First-principles data

We ran OFR2 on NiTeSe (P3m1, No. 156) and found that its mean atomic volume is 19.8 Å³ per atom.
We ran PBEsol on Zn6Au3CdRh2 (I4mm, No. 107) and found that its enthalpy of formation is -0.26 eV per atom.
When TiAgNaRb2Se4 (C222, No. 21) is calculated with PBEsol (remark: without LO-TO splitting), the top zone-centre optical mode is 331 cm⁻¹.
When W5Mo2 (R-3m, No. 166) (at the lattice parameters of Ti2W5) is calculated with OFR2, the electronic density of states near the Fermi level (within about 0.2 eV) is 0.479 states/eV per atom.